* (CH3)2NNH2* → CH3N(CH2)NH2* + H* on acac-precovered Ru(0001) (2.5 acac/nm²), 1.59 nm² cell, acac: acetylacetonate: harmonic transition-state theory on optB88-vdW//rev-vdW-DF2 (remark: the same calculation in rev-vdW-DF2 missed its lab check on clean surfaces' barriers; any barrier to entering the layer is left out; may be too fast, as any rise to the separated fragments isn't counted) log10 of the reactive sticking coefficient at 300 °C, neglecting site blocking by the layer 0.0
* the reaction MoO2I2* → MoO2I* + I* on Mo(110) precovered with 14.3 Zn per nm², 1.12 nm² cell: harmonic transition-state theory on rev-vdW-DF2 (remark: this method missed its lab check on clean surfaces' barriers; may be too fast, as any rise to the separated fragments isn't counted) log10 γ at 300 °C, γ = reaction probability per gas-surface collision 0.0